amorphous Ga-Zn oxide (Ga:Zn = 1:5), Zn atom (bonded to 4 O at 1.96 to 2.17 Å), defect-free, quenched sample 1; DFT-r2SCAN (remark: such values missed their lab check; a learned potential made the glass; the sign means little, as η is near 1); nuclear quadrupole coupling constant C_Q of ⁶⁷Zn -14.7 MHz; asymmetry η_Q of the quadrupole coupling tensor 0.98
amorphous mixed oxide of indium, gallium and zinc in the atomic proportions 5:1:3, Zn atom (bonded to 5 O at 1.98 to 2.08 Å), pristine, quenched model 4; r²SCAN with semicore states (remark: such values missed their lab check; a learned potential made the glass); nuclear quadrupole coupling constant C_Q of ⁶⁷Zn 21.9 MHz